DFT results

Formula & Case & Functional & Remark & min eig(P$_{ij}$), elastic dipole tensor, q = -3, E$_{F}$ − E$_{VBM}$ = 0 (positive for expansion) [eV] & Elastic dipole P$_{mid}$ (intermediate eigenvalue, positive for outward expansion of the crystal), charge -3, E$_{F}$ = VBM [eV] & Most positive principal value of the elastic dipole tensor for charge state -3, Fermi level pinned at the VBM (positive for an expansive defect) [eV] \\
\hline
baddeleyite (ZrO$_{2}$) & substitutional carbon on the oxygen site paired with substitutional scandium on the zirconium site, most stable geometry for each charge state & DD-r²SCAN & the pair may not be bound; not checked against measurements & 6.3 & 9.2 & 22.2 \\